Within hybrid DFT (HSE06), O vacancy with added H near the amorphous SiO$_2$/amorphous InGaZnO$_4$ interface (model 2) (6.4 Å into the amorphous InGaZnO4 from interface 2) (remark: one site in one model) is found to have a M$_{tot}$ (spin) for charge state +1 of 0.00 μ_B, a shortest interatomic distance from the H atom to a bonded neighbour, Zn, charge state +1 of 1.807 angstrom and a partial charge of the hydrogen atom from intrinsic atomic orbitals, charge state +1 of -0.33 e.
H interstitial (H_i) near the interface, nitrided SiO$_2$ on 4H-SiC polar faces (1.2 Å into the amorphous SiO2 from interface 2, the C face, (000-1), of 4H-SiC against nitrided SiO2, bonded to 1 N at charge +1, bonded to 1 O at charge -1) was studied in hybrid DFT (HSE06) (remark: one site in one model; the H stays a proton, with its electrons on the stack's own atoms), where its M$_{tot}$ (spin) for charge state 0 equals 1 μ_B, its shortest interatomic distance from the H atom to a bonded neighbour, O, charge state 0 equals 0.965 angstrom, its partial charge of the hydrogen atom from intrinsic atomic orbitals, charge state 0 equals 0.40 e and its max. Hirshfeld spin per atom (C, q = 0) equals 0.59 μ_B.
an O vacancy with added 2 F near the interface of SiO2 on Si(001) (model 2) (0.2 Å into the amorphous SiO2 from interface 1) was studied in hybrid DFT (HSE06) (remark: one site in one model), where its M$_{tot}$ (spin) for charge state 0 equals 0.00 μ_B.